SnSiO4 [C2] by PBE+D3 (remark: doubtful: it includes the strain energy of another functional's geometry) → heat of formation -2.01 eV atom⁻¹
InBNAs [Pmm2, orthorhombic] by DFT-LDA → heat of formation -0.28 eV atom⁻¹
MgSiN2 [P3m1, trigonal] by PBE+D3 (remark: doubtful: it includes the strain energy of another functional's geometry) → heat of formation -1.02 eV atom⁻¹
MgCdGa4O8 [F-43m] by GGA-PBEsol → heat of formation -1.98 eV atom⁻¹
AgCsO [Cmcm, orthorhombic] by MACE-MPA-0+D3(BJ) (machine-learned potential) → heat of formation -0.82 eV atom⁻¹
ZnBa2As2 [Ibam, orthorhombic] by PET-MAD-S 1.6+D3(BJ) (machine-learned potential) → heat of formation -1.19 eV atom⁻¹
Cu3PS4 [Pc, monoclinic] by r²SCAN (remark: doubtful: it includes the strain energy of another functional's geometry) → heat of formation -0.24 eV atom⁻¹
NiIrSi [Pnma, orthorhombic] by GGA-PBE → heat of formation -0.53 eV atom⁻¹